Simulation summary

According to r2SCAN, a (11-20) slab of Ru2Co (space group P-6m2) (4.0 Å slab) has a surface formation energy of 2.88 J m⁻².